First-principles data

SrCuScTe3 [Cmcm] by r2SCAN+rVV10 -> enthalpy of formation -1.31 eV per atom
RbC2 [P63/mmc] by r2SCAN+rVV10 -> enthalpy of formation -0.02 eV per atom
Y2O2BrCl [P4mm] by HSE06+D3 -> enthalpy of formation -3.29 eV per atom
Sr2MnFeO6 [P4/mmm] by r2SCAN+U -> enthalpy of formation -2.37 eV per atom
Na6Cr2O9 [Fm-3m] by DFT-r2SCAN -> enthalpy of formation -1.95 eV per atom
Ba8Pt3P3 [R3] by DFT-r2SCAN -> enthalpy of formation -1.04 eV per atom
Te3I [R-3m] by r2SCAN+rVV10 -> enthalpy of formation 0.09 eV per atom
Cu2TiGeS4 [Cm] by DFT-r2SCAN -> enthalpy of formation -0.72 eV per atom